r²SCAN0 gives CaBi2ZrO6 (R3) (at 1.5 GPa) a calculated minimum direct band gap of 5.414 eV.

vdW-DF2 gives KNaMg2Bi2 (P4mm) (remark: doubtful: the gap is so narrow that the bands may be crossed or inverted) a calculated minimum direct band gap of 0.062 eV.